Calculated properties

Within HSE06 ΔSCF on r2SCAN+rVV10 geometries, a surface Zr atom (bonded to 7 O; 1.6 Å below the adsorbate-free surface's top heavy atom) beside reacted H2O2 (split into HO2 (on Zr) and H (on O)) on hydroxylated monoclinic ZrO2(-111), with 4.5 bridging OH per nm² (coverage 0.75 per nm²) (remark: its lab check passed, but had no case like this; its calibration, in a metal, may not carry over; other products may be lower; less sure for a transition metal in a compound) is found to have a Zr 3d5/2 binding energy (referenced to the vacuum level of the adsorbate-free surface, calibrated to one measured line) of 185.92 eV.